First-principles data

La3YO4F4 in I4mm / hybrid DFT (HSE06) (remark: doubtful: it includes the strain energy of another functional's geometry) / energy relative to the composition-weighted average of YOF and LaOF in their P4/nmm forms: 16.88 meV per atom